Computed values

Calculations on cubic Ni$_{3}$BSb [Pm$\bar{3}$m] with r2SCAN yield a crystal density of 8.55 g/cm³, an E$_{compound}$ − E$_{competing}$ phases of 255 meV per atom, a cohesive energy per atom of 4.56 eV atom⁻¹ and a density of states at the Fermi level of 0.57 per eV per atom.
With r2SCAN, we obtain for Ba2FeSnO6 [P4mm, No. 99] a crystal density of 6.80 g/cm³, a cohesive energy per atom of 5.20 eV atom⁻¹ and a density of states at the Fermi level of 0.135 per eV per atom.